{"compound": "silicon", "system": "Re_i, charge 0, spin 1/2, about D2 symmetry, nucleus: Si with 4 Si at 2.35 to 2.39 Å and 1 Re at 2.72 Å, 2.72 Å from the atom with the most spin, mean of 2 alike, the lower in isotropic coupling's size of 2 such", "method": "PBEsol on HSE06 geometries", "remark": "not a gapped ground state in this method; sensitive to the k-mesh; rough, as it's sensitive to the k-mesh; the isotropic part lacks core polarization", "isotropic ²⁹Si hyperfine coupling a [MHz]": 3.53, "axial ²⁹Si hyperfine coupling b (A∥ = a + 2b) [MHz]": -0.13}